Computed values

Task: estimate the r2SCAN ΔSCF on r2SCAN+rVV10 geometries result for an O atom (in C2H7O3Si; bonded to 2 O) of the adsorbed product of the step O-SiHMe2* + O3 → O-SiMe2(OOOH)* (earlier: SiH2Me2 binds at O-H and loses H as H2) on hydroxylated α-cristobalite SiO₂(101) (single silanols, 4.9 OH/nm²) (at a coverage of 0.61/nm²) (remark: its lab check passed, but had no case like this; the product may have lower forms).
Answer: ΔBE_initial(O 1s) vs. substrate peak 2.93 eV

Task: estimate the r2SCAN ΔSCF on r2SCAN+rVV10 geometries result for a surface O atom (bonded to N of the adsorbate; 2.0 Å above the adsorbate-free surface's top heavy atom) beside reacted NF3 (split into NO (with O from the slab, with no bond to the surface) and 3 × F (on Ga)) on pristine β-Ga₂O₃(010) (at a coverage of 0.73/nm²) (remark: its lab check passed, but had no case like this; the surface is metastable, as it has a lower form; other products may be lower).
Answer: ΔBE_initial(O 1s) vs. substrate peak 4.97 eV

Task: estimate the r2SCAN ΔSCF on r2SCAN+rVV10 geometries result for a surface O atom (bonded to 2 Al; accepting an H bond from F, accepting an H bond from O; level with the adsorbate-free surface's top heavy atom) beside reacted atomic F (turned into HF (with H from the slab, with no bond to the surface)) on hydroxylated α-Al₂O₃(0001) termination with 15.3 μ-OH/nm² (at a coverage of 0.73/nm²) (remark: its lab check passed, but had no case like this; other products may be lower; about the mean of a spin-split line).
Answer: ΔBE_initial(O 1s) vs. substrate peak 1.82 eV

Task: estimate the r2SCAN ΔSCF on r2SCAN+rVV10 geometries result for a surface O atom (bonded to 4 La; 1.0 Å below the adsorbate-free surface's top heavy atom) beside reacted Si2H6 (split into SiH3 (on O) and SiH3 (on La)) on bare hexagonal La2O3(0001) (coverage 0.83 per nm²) (remark: its lab check passed, but had no case like this; the substrate's O line converged slowly; other products may be lower).
Answer: ΔBE_initial(O 1s) vs. substrate peak -0.25 eV

Q: What does r2SCAN ΔSCF on r2SCAN+rVV10 geometries give for an O atom (bonded to Ru) of intact adsorbed RuO4 on clean m-HfO₂(001) (at a coverage of 0.95/nm²) (remark: its lab check passed, but had no case like this; the surface is metastable, as it has a lower form; a bond of the surface opens)?
A: The ΔBE_initial(O 1s) vs. substrate peak is 2.70 eV.

Q: What does r2SCAN ΔSCF on r2SCAN+rVV10 geometries give for a surface O atom (bonded to Ga, and to Mo of the adsorbate; 0.6 Å below the adsorbate-free surface's top heavy atom) beside the adsorbed product of the step O-MoF5* + H2O → O-MoF4(OH)* + HF (earlier: MoF6 binds at O-H and loses F as HF) on amorphous InGaZnO4 with 6.9 OH per nm² (coverage 0.86 per nm²) (remark: its lab check passed, but had no case like this; one small patch, and a learned potential made the glass; the surface is metastable, as it has a lower form; the product may have lower forms)?
A: The ΔBE_initial(O 1s) vs. substrate peak is 1.92 eV.

Task: estimate the PBEsol ΔSCF on HSE06 geometries result for an O atom (bonded to 3 Zn at 2.00 to 2.07 Å and 1 In at 2.17 Å; 6.0 Å from the defect's centre; 6.9 Å into the amorphous InGaZn4O7 from the interface) at N on O's site with added H (charge +3; spin moment 1 μB; 5.8 Å into the amorphous InGaZn4O7 from the interface) in a stack of bilayer of a-Al₂O₃ on top of a-InGaZn₄O₇ (remark: atoms' shifts narrowly missed their lab check; one small model of the interface; includes a wider rearrangement of the stack; atoms move off their sites).
Answer: O 1s chemical shift due to initial-state effects, relative to the same atom in the defect-free system 0.60 eV and core-hole screening contribution to the O 1s shift with respect to the same atom in the absence of the defect -0.05 eV